MgCd2Zn2Te5 (R3m) by DFT-LDA → theoretical bandgap energy 0.9 eV
Ca2Rh (Fm-3m) by hybrid DFT (HSE06) → theoretical bandgap energy 0.0 eV
cubic ZrP by DFT (r2SCAN) → theoretical bandgap energy 0.0 eV
Pd5Mg (P-62m) by DFT (r2SCAN) → theoretical bandgap energy 0.0 eV
Mg3GeN3 (R-3) by DFT (PBEsol) → theoretical bandgap energy 2.0 eV
ZnIn2GeO6 (R3) by DFT (PBEsol) → theoretical bandgap energy 1.4 eV
Sc3S2 (R-3m), +2.25% shear strain between [11-20] and [0001] by HSE12 → theoretical bandgap energy 0.0 eV
CsCl-type RhAl, -1% biaxial strain in the (110) plane by HSE03 → theoretical bandgap energy 0.0 eV